DFT results

According to DFT-r2SCAN, amorphous SiZrO4 on 4H-SiC (remark: a learned potential made the glass) has an insulator density of 3.39 g/cm³ and an insulator's optical permittivity of 2.97. According to HSE06+SOC, In0.0625Ga0.9375Sb/In0.25Ga0.75As0.3125Sb0.6875 on GaSb(001) has an electron barrier from the first layer into the second of -0.311 eV, a hole barrier from the first layer into the second of 0.109 eV, a calculated first layer's gap of 0.499 eV and a calculated second layer's gap of 0.297 eV.